Simulation summary

* Ca₃Pd₂Cu (Pnma): r2SCAN Ca 3d projected DOS at the Fermi level (states/eV per Ca atom) 0.38, Pd 4d projected DOS at the Fermi level (states/eV per Pd atom) 0.11, Cu 3d projected DOS at the Fermi level (states/eV per Cu atom) 0.090
* K₃SmNb₂O₈ (P-3m1): r2SCAN electron DOS effective mass 1.8 m₀, N_c at 300 K 6e+19 cm^-3, energy of the next conduction band above the lowest one 0.00 eV, effective hole mass 5.0 m₀, effective hole mass for density of states calculations 11 m₀, hole effective density of states (Nv) at 300 K 8.7e+20 cm^-3
* KAgMgS₂ (P2/c): r2SCAN + SOC hole-band spin splitting 0.00 meV, k-linear spin-splitting coefficient of the valence band 0.00 eV Å, SOC-induced conduction-band spin splitting 0.00 meV, k-linear conduction-band spin-splitting coefficient 0.00 eV Å
* Sr₃In₉Sn₂ (Immm): r2SCAN real part of the dielectric constant at a wavelength of 633 nm -6.1, dielectric loss factor ε″ at 633 nm wavelength 24
* Cs₂CeHoSe₄ (P-3m1): r2SCAN+rVV10 distance between the nearest holmium and selenium atoms 2.89 angstrom, distance between the nearest cerium and selenium atoms 2.97 angstrom, distance between the nearest cesium and selenium atoms 3.58 angstrom
* HfZr₈Co₂ (P-1): r2SCAN occupation n_5d per Hf atom 3.1, mean energy of the filled hafnium 5d states measured from the Fermi level -1.64 eV, occupation n_4d per Zr atom 3.1, mean energy of the filled zirconium 4d states measured from the Fermi level -1.52 eV, occupation n_3d per Co atom 7.9, mean energy of the filled cobalt 3d states measured from the Fermi level -2.05 eV
* CuAu2AlTe4 (I-42m): r2SCAN+rVV10 shear modulus μ 13.3 GPa, Young's modulus E 37.2 GPa, lateral contraction ratio ν 0.40, ρ_calc 7.33 g/cm3, B 61.9 GPa, A^U 1.9
* N₂S₃Cl₂ (chlorothiodithiazyl chloride) (P2₁): HSE06 calculated direct band gap 2.62 eV, calculated E_g^SOC 2.31 eV
* GdTe3 (Cmcm): r2SCAN+rVV10 d ln μ/d ln V of the magnetic moment μ 0.01, B 39.4 GPa
* Rb₂NaBAs₂ (C2/m): r2SCAN+rVV10 valence-band separation E_v1 − E_v2 0.07 eV
* Sc2IrGe2 (C2/m): r2SCAN CIELAB lightness L* 75, CIELAB a* -2, CIE 1976 b* coordinate 4, C* (CIELAB color) 4
* SrAg₆Au₆ (Immm): r2SCAN (ρλ)_max (worst transport axis) 18.0 ×10⁻¹⁶ Ω m²
* Ir₂InAl (P4/mmm): r2SCAN imaginary part of the dielectric constant due to interband transitions at 0.5 eV 38, imaginary part of the dielectric constant due to interband transitions at 0.75 eV 22, imaginary part of the dielectric constant due to interband transitions at 1 eV 15, imaginary part of the dielectric constant due to interband transitions at 1.25 eV 12, imaginary part of the dielectric constant due to interband transitions at 1.5 eV 9.9, imaginary part of the dielectric constant due to interband transitions at 2 eV 11
* Co2Nb2O7 (C2/m): r2SCAN+U distance between the nearest niobium and oxygen atoms 1.84 angstrom, distance between the nearest cobalt and oxygen atoms 2.02 angstrom
* HfAuAl (P-6m2): r2SCAN elastic constant C11 266 GPa, elastic constant C12 110 GPa, elastic constant C13 97.9 GPa, elastic constant C33 192 GPa, elastic constant C44 79.1 GPa
* Ta₃Nb (P4/mmm): r2SCAN distance between the nearest tantalum and niobium atoms 2.86 angstrom, nearest-neighbour spacing d(Ta–Ta) 2.86 angstrom
* Li₂AgPO₄ (I-42m): r2SCAN average Bader volume of Li 3.1 Å^3, average Bader volume of Ag 18.7 Å^3, average Bader volume of P 2.8 Å^3, average Bader volume of O 14.7 Å^3
* KZnAs (P-6m2): HSE06 calculated bandgap energy 1.13 eV
* Eu₂Mn₅Al₁₂ (R-3m): r2SCAN (ρλ)_max (worst transport axis) 35.7 ×10⁻¹⁶ Ω m², spin polarization of the current 19 %
* RbK₂AgO (P4/mmm): r2SCAN + SOC hole-band spin splitting 0.00 meV, k-linear spin-splitting coefficient of the valence band 0.00 eV Å, SOC-induced conduction-band spin splitting 0.00 meV, k-linear conduction-band spin-splitting coefficient 0.00 eV Å
* TiVCP (P63mc): r2SCAN free-carrier plasma frequency 2.37 eV, √⟨v_F²⟩ 3.47 ×10⁵ m/s, ρλ 31.6 ×10⁻¹⁶ Ω m², lowest free-carrier plasma energy 2.29 eV, maximum Drude plasma frequency 2.53 eV, figure of merit ρλ along the optimal transport axis 31.6 ×10⁻¹⁶ Ω m²
* Rb₂K₃IrO₆ (C2/m): r2SCAN distance between the nearest iridium and oxygen atoms 1.90 angstrom, distance between the nearest potassium and oxygen atoms 2.59 angstrom, distance between the nearest rubidium and oxygen atoms 2.78 angstrom
* Tm5Pt3 (P63/mcm): r2SCAN wavelength of the dip in R(λ) 480 nm, reflectance at the local minimum of the reflection spectrum 51 %
* La₄Zn₃Al (R-3m): r2SCAN real part of the dielectric constant at a wavelength of 633 nm -3.7, dielectric loss factor ε″ at 633 nm wavelength 22